Calculated properties

* Ti6WO12 (R-3): HISS net moment 0.3 μB/atom
* La2VNiO6 (R-3): DFT-r2SCAN (remark: not the ground state) net moment 0.3 μB/atom
* BaVNiP2 (I-4m2), +1.6% biaxial strain parallel to (110): optB88-vdW net moment 0.2 μB/atom
* Ti6Al2C (Fm-3m): MS-PBEl net moment 0.2 μB/atom